EV93 predicts that monoclinic Br6Ge2Sr (C2/m) has a hole effective mass mh* harmonically averaged over directions of 1.318 mₑ. DFT-PBEsol gives PbZn3S2Se2 (Cmm2) a hole effective mass mh* harmonically averaged over directions of 0.719 mₑ, a shear modulus (VRH average) of 11.12 GPa, a Hill Young's modulus EH of 30.94 GPa, a polycrystalline Poisson's ratio ν (Hill average) of 0.391, a vL (polycrystal) of 3.333 km/s and a transverse sound velocity vt of the polycrystalline aggregate of 1.408 km/s. r²SCAN-L predicts that tetragonal AsCd2Cl (I-42d) (remark: doubtful) has a hole effective mass mh* harmonically averaged over directions of 2.194 mₑ. DFT-PBEsol predicts that monoclinic Cd2MgTe6Zn3 (Cm) has a hole effective mass mh* harmonically averaged over directions of 0.206 mₑ, a shear modulus (VRH average) of 17.29 GPa, a Hill Young's modulus EH of 45.83 GPa, a polycrystalline Poisson's ratio ν (Hill average) of 0.325 and a vL (polycrystal) of 3.504 km/s. rVV10 gives monoclinic O8SeTe3 (Pm) a hole effective mass mh* harmonically averaged over directions of 1.738 mₑ and a largest normal-mode wavenumber at the simulation cell's Brillouin-zone center of 784.8 1/cm. DFT-r2SCAN predicts that monoclinic Cl2O2Sr2Zn (C2/m) has a hole effective mass mh* harmonically averaged over directions of 2.359 mₑ. MS1 predicts that RbNa2BN2 (I4/mmm) (remark: doubtful) has a hole effective mass mh* harmonically averaged over directions of 2.438 mₑ. DFT-r2SCAN predicts that tetragonal F4MgTl2 (I4/mmm) has a hole effective mass mh* harmonically averaged over directions of 0.945 mₑ.